Calculated properties

Q: What does DFT (PBEsol) give for Pt8MoCrV2 (#69) (remark: not the ground state)?
A: The volume is 14 Å³ per atom.

Q: What does hybrid DFT (HSE06) give for HfMgO3 (#148)?
A: The volume is 11 Å³ per atom.